perovskite-phase CaTiO<sub>3</sub> with Na occupying 2 of the Ca sites and Ta occupying 2 of the Ti sites in 8 formula units, SQS, no configurational averaging, zero stress, space group: P1, pseudocubic axes: a ≤ b ≤ c by LDA (remark: the same calculation in PBEsol on the r2SCAN+rVV10 structure missed its lab check) -> optical dielectric constant ε<sub>opt</sub> (E ∥ a) 5.93, b-axis optical permittivity 5.91, ε<sub>∞</sub> (E ∥ c) 5.77
coherent, periodic (110) multilayer of perovskite-phase SrTiO<sub>3</sub> and SrZrO<sub>3</sub>, 2 then 2 cation planes, unstressed, s.g. Pc, a ≤ b in pseudocubic axes by LDA (remark: the same calculation in PBEsol on the r2SCAN+rVV10 structure missed its lab check) -> optical dielectric constant ε<sub>opt</sub> (E ∥ a) 5.30, b-axis optical permittivity 5.30, ε<sub>∞</sub> (E ∥ c) 5.03
perovskite BaZrO3 with 6 Sn for Zr in 8 formula units, one quasi-random cell, stress-free, space group P4/mmm, pseudocubic axes a ≤ b ≤ c by PBEsol on r2SCAN+rVV10 geometries (remark: this method missed its lab check) -> optical dielectric constant ε<sub>opt</sub> (E ∥ a) 4.78, b-axis optical permittivity 4.78, ε<sub>∞</sub> (E ∥ c) 4.75
perovskite KTaO3, (110) film at 0% biaxial strain, space group Pm-3m, pseudocubic axes a ≤ b by PBEsol on r2SCAN+rVV10 geometries (remark: this method missed its lab check) -> optical dielectric constant ε<sub>opt</sub> (E ∥ a) 5.46, b-axis optical permittivity 5.46, ε<sub>∞</sub> (E ∥ c) 5.46
Ba<sub>5</sub>Hf<sub>4</sub>O<sub>13</sub> (Ruddlesden-Popper), I4/mmm symmetry, relaxed to zero stress, a ≤ b along the ideal RP parent axes by PBEsol (remark: the same calculation in PBEsol on the r2SCAN+rVV10 structure missed its lab check; its symmetry isn't settled) -> optical dielectric constant ε<sub>opt</sub> (E ∥ a) 4.61, b-axis optical permittivity 4.61, ε<sub>∞</sub> (E ∥ c) 4.64
perovskite SrHfO<sub>3</sub> with 1 Bi and 1 Na both substituting for Sr per 8 formula units, most stable configuration found, fully relaxed, P1 symmetry, pseudocubic a ≤ b ≤ c by PBEsol (remark: the same calculation in PBEsol on the r2SCAN+rVV10 structure missed its lab check; functionals give different space groups) -> optical dielectric constant ε<sub>opt</sub> (E ∥ a) 4.66, b-axis optical permittivity 4.61, ε<sub>∞</sub> (E ∥ c) 4.61